DFT results

formula & symmetry & case & method & remark & result & experiment \\
\hline
wurtzite cadmium sulphide(10-10) slab & P63mc, #186 & 14.6 Å slab & r2SCAN & doubtful: it includes the strain energy of another functional's geometry & surface energy 0.42 J/m2 & - \\
Ga2TeSe & R3m, #160 & ultrathin sheet, thickness of 2 layers & LDA & doubtful & electron affinity 4.23 eV & - \\
Zn2SSe(10-10) slab & P63mc, #186 & 3.4 Å slab & PBEsol & - & valence band maximum below the vacuum level 5.81 eV & - \\
CuSn3O4 & P4mm, #99 & - & LDA+U & - & near-Fermi-level density of states (DOS, window half-width ≈ 0.4 eV) 0.199 states/eV per atom & - \\
lanthanum lutetium oxide(11-20) slab & P3m1, #156 & 5.6 Å slab & PBEsol & doubtful: it includes the strain energy of another functional's geometry & surface energy 1.29 J/m2 & - \\
pseudobrookite magnesium dititanate(001) slab & - & 15.2 Å slab & RPBE & doubtful: it includes the strain energy of another functional's geometry & surface energy 0.92 J/m2 & - \\
NiFe & R-3m, #166 & - & PBEsol & - & magnetic moment per atom 1.57 Bohr magnetons per atom & Fe0.5Ni0.5 (alloy, Fm-3m): saturation moment per atom 1.56 μB (single crystal, 300 K, disordered, volume magnetization) \\
Al5PAs4(100) slab & I-4, #82 & 4.5 Å slab & HSE06@PBE & - & electron affinity 4.71 eV & - \\